an intermediate of the gas-phase silylation Ir(EtCp)(CO)2 + SiH4 → Ir(SiH3)(CO)2 + EtCpH (singlet, whose only reacting bonds are the old Ir-C and the new Ir-Si; EtCpH: 1-ethylcyclopentadiene) was studied in ωB97X-D3(BJ), where its H-C distance (bond that the reaction forms) equals 2.60 Å and its H-C Mayer bond order (bond that the reaction forms) equals 0.00.
the transition state of the gas-phase protolysis RuCp2 + PH3 → Ru(PH2)Cp + CpH (singlet path) was studied in ωB97X-D3(BJ), where its H-C distance (forming bond) equals 1.40 Å and its H-C Mayer bond order (forming bond) equals 0.46.